First-principles data

At the HSE level, the Ca$_{\mathrm{Sb}}$ defect in rhombohedral Sb$_{2}$Te$_{3}$ in R$\bar{3}$m, rhombohedral (atoms exchanged with reservoirs of the pure elements) (remark: an unsure finite-size correction; not checked against measurements) shows a formation energy ΔE$_{f}$ with the Fermi level at the center of the bandgap of -3.29 eV, a ground-state defect charge for E$_{F}$ − E$_{V}$ = E$_{g}$/2 of -1 e and a formation energy at the VBM for charge state -1 of -3.06 eV.
According to ωB97M-V/SMD//B3LYP-D4, the first transition state in the aqueous oxidation of the Ge-Si bond of Ge(SiH3)3-SiH3 (a cluster model of SiGe) by H2O2 with NH3 (3 further explicit waters, etchant at 1 mol/L, its parts already together, multistep oxidation; at this point: Si-O forms) has a Ge-Si Wiberg bond order (bond to the leaving group) of 0.96, an IAO charge on the central Ge atom of -0.29 e and an IAO charge on the leaving Si of 0.51 e.
At the rev-vdW-DF2 level, the band of the symmetric C-H stretch of CH3 bonded to C (2 modes per cell) at the reacting site before the step N-Hf(NH2)(NEtMe)2* + NH3 → N-Hf(NH2)2(NEtMe)* + HNEtMe (earlier: Hf(NEtMe)4 binds at N-H and loses NEtMe as HNEtMe, then NH3 replaces the grafted group's NEtMe with NH2, releasing HNEtMe) on β-Si$_{3}$N$_{4}$(0001) with surface densities of 6.0 nm⁻² for NH$_{2}$ and 6.0 nm⁻² for NH (cell area 1.5 nm²) (remark: not checked against measurements) shows an IR intensity per cell with the field normal to the surface of 1.3 km/mol.
According to ωB97M-V/SMD//B3LYP-D4 with no outer waters, aqueous [Zr(C2H3O2)2(H2O)4]²⁺ (dodecahedral, singlet, ligand bound by 4 carboxyl O; ligand, in any protonation state: acetate) has an IAO net charge q(Zr) of 1.86 e, a mean intrinsic atomic orbital charge per acetate ligand of -0.42 e, an average net charge per water ligand from IAO population analysis of 0.25 e and an IAO partial charge of the most positively charged hydrogen atom of 0.457 e.
According to HSE06 on r²SCAN geometries, an O atom (bonded to 1 In, 1 Ga and 2 Zn; 3.71 Å from the defect) at an O vacancy (charge 0; the missing O was bonded to 3 In and 1 Zn; nearest metals Zn at 1.7 Å, In at 2.0 Å, In at 2.2 Å, In at 2.8 Å and Zn at 3.0 Å) in In-Ga-Zn oxide (amorphous, 5:1:3 metal atomic ratio) (remark: such values missed their lab check; a learned potential made the glass; it may ionize in a larger cell) has a ¹⁷O quadrupolar coupling constant C_Q of 2.34 MHz.
According to r²SCAN, an O atom (bonded to 4 In; 3.77 Å from the defect) (the lower in shift of 2 such) at an O vacancy with one H 3.3 Å away (charge -1; as H on metal; the missing O was bonded to 2 Ga and 1 Zn; the metals nearest to the vacant site are Ga at 1.6 Å, In at 2.0 Å, Ga at 2.2 Å, Zn at 3.3 Å and In at 3.7 Å) in In-Ga-Zn oxide (amorphous, 10:1:1 metal atomic ratio) (remark: not checked against measurements; a learned potential made the glass; it may ionize in a larger cell; metals trap two of the electrons, and in HSE06 such forms are almost never as stable as charge +1; includes a lasting rearrangement of the glass; without the cell's charged background, about 0.2 eV higher per unit of positive charge; with the core hole its sign may differ) has an initial-state O 1s binding energy relative to the average for oxygen in the defect-free film of -0.23 eV and an initial-state O 1s core-level binding energy shift relative to the same atom in the defect-free structure of 0.01 eV.
At the r²SCAN level, Cu on Al's site at the Al core of the 30° Shockley partial in AlAs in F-43m (Burgers vector 1/6⟨112⟩, line along ⟨110⟩, glide plane (111), core structure: glide set, with its core atoms paired along the line, one defect per 16.1 Å of line) (remark: not checked against measurements) shows a bulk defect level (+1/0) above E$_{v}$ of 0.06 eV, a bulk defect level (0/-1) above E$_{v}$ of 0.41 eV and a bulk defect level (-1/-2) above E$_{v}$ of 0.95 eV.
At the r²SCAN+rVV10 level, a surface Ti atom (bonded to 2 F and 4 O, and to O of the adsorbate; 1.5 Å below the adsorbate-free surface's top heavy atom) beside intact adsorbed acetic acid on fluorinated anatase TiO$_{2}$(101), with 5.2 terminal F and 5.2 bridging F per nm² (θ = 0.86 nm⁻²) shows a shortest Ti–F bond of 1.81 Å, a maximum Ti–F bond length of 1.98 Å, a shortest Ti–O bond of 1.89 Å, a maximum Ti–O bond length of 2.14 Å and a d(Ti–O_ads) of 2.14 Å.
At the B2GP-PLYP-D3(BJ)//ωB97X-D3(BJ) level, the gas-phase dissociative electron attachment e⁻ + SbMe2(NiPr2) → SbMe(NiPr2) + CH3⁻ (remark: not checked against measurements) shows a thermochemical onset at 0 K of 2.44 eV.
According to r²SCAN+rVV10, adsorbed MoF$_{6}$ on clean MgO(100) (molecular adsorbate, areal density 0.71 nm⁻²) (remark: not checked against measurements; a bond of the surface opens) has an adsorption energy, defined as E(adsorbate/surface) − E(surface) − E(free adsorbate) of -2.39 eV.
At the r²SCAN level, a Ga atom (bonded to 4 O; 3.62 Å from the defect) at an O vacancy holding one H (charge -1; as H on metal; the missing O was bonded to 1 In, 1 Ga and 1 Zn; nearest metals Zn at 1.5 Å, Ga at 1.8 Å, In at 2.0 Å, Ga at 2.7 Å and Zn at 3.5 Å) in amorphous In-Ga-Zn oxide (In:Ga:Zn = 2:1:1) (remark: such values missed their lab check; a learned potential made the glass; the structure isn't a minimum in HSE06; it may ionize in a larger cell; metals trap two of the electrons, and in HSE06 such forms are almost never as stable as charge +1) shows a ⁷¹Ga C_Q of 19.8 MHz and an EFG tensor asymmetry of 0.72.
According to r²SCAN+rVV10//rev-vdW-DF2, HCl adsorbed on Ni-terminated δ-Ni2Si(100) (axes b < a < c) precovered with 2.9 PF3 per nm² (1.05 nm² cell) (remark: the same calculation in rev-vdW-DF2 missed its lab check on clean surfaces; an adsorbed state may be short-lived) has an adsorption energy difference from the bare surface (positive if weaker) of -0.06 eV.